rhombohedral BaMg2Ag4Zn intermetallic (space group R-3m, no. 166), neutral vacancy on the Ag sublattice (4-fold site), cell size N_atoms = 32; PBEsol; density of states within about 0.4 eV of the Fermi level: 0.438 states/eV per atom
orthorhombic Sr2CdSb2 (strontium cadmium antimonide) (space group Cmc2_1, no. 36), (100) surface, film thickness 9.5 Å; TASK; electron affinity: 1.92 eV